First-principles data

Task: estimate the HSE06 result for YCuCl4 [I41/a].
Answer: calculated E_g (direct) 3.97 eV

Q: What does HSE06 give for BaAs4O6Te [P6/mmm]?
A: The calculated E_g (direct) is 2.23 eV.

Q: What does HSE06 give for MgIn2Se4 [I-4]?
A: The calculated E_g (direct) is 2.30 eV.

Task: estimate the HSE06 result for LaLuTe3 [Fddd].
Answer: calculated E_g (direct) 1.26 eV

Q: What does HSE06 give for RbSbF6 [R-3]?
A: The calculated E_g (direct) is 7.78 eV.

Q: What does HSE06+D3 give for 2H-SnS2?
A: The calculated E_g (direct) is 2.84 eV, the theoretical density is 4.65 g/cm³ and the formation energy ΔE_cp relative to the most competing phases is -82 meV per atom.
Measurements on it find a smallest direct gap of 2.88 eV (CdI2 type (C6), direct transition, optical absorption) and a density of 4.5 g/cm³ (288 to 298 K).

Q: What does HSE06 give for Sr2TeF2 [I4/mmm]?
A: The calculated E_g (direct) is 3.49 eV.

Task: estimate the HSE06+D3 result for CuAu-ordered CuAlSe2.
Answer: calculated E_g (direct) 2.09 eV, theoretical density 4.93 g/cm³ and formation energy ΔE_cp relative to the most competing phases 14 meV per atom
When CuAlSe2 (I-42d) is measured, the band gap is 2.7 eV. When CuAlSe2 (chalcopyrite, I-42d) is measured, the density is 4.7 g/cm³.

Task: estimate the HSE06 result for Ra2AlNbO6 [Fm-3m].
Answer: calculated E_g (direct) 4.49 eV

Task: estimate the HSE06 result for CsNaS2 [P63/mmc].
Answer: calculated E_g (direct) 2.05 eV

Q: What does HSE06 give for PbHfF8 [I-4m2]?
A: The calculated E_g (direct) is 4.47 eV.

Task: estimate the r2SCAN+rVV10 result for BaTa2O6 [P4/mmm].
Answer: calculated E_g (direct) 3.05 eV
Experimentally, BaTa2O6 (tetragonal, P4/mbm) has a band gap of 3.8 eV.

Task: estimate the HSE06 result for Ba2BiInO6 [Fm-3m].
Answer: calculated E_g (direct) 0.86 eV

Task: estimate the HSE06 result for rhombohedral perovskite HgTiO3 [R-3c].
Answer: calculated E_g (direct) 2.79 eV

Task: estimate the HSE06 result for LiAl(CO3)2 [R-3].
Answer: calculated E_g (direct) 7.46 eV and theoretical density 2.92 g/cm³

Q: What does HSE06 give for PbZnVO4(OH) [Pnma]?
A: The calculated E_g (direct) is 4.12 eV.